hybrid DFT (HSE06) run on C (carbon) [Fd-3m], I_C center, charge state +1 (remark: from a small supercell, whose images affect the defect strongly) finished: radial distance R of the 3 nearest C atoms from I = 1.90 Å, d(I–C) for the 4th nearest C atom = 1.97 Å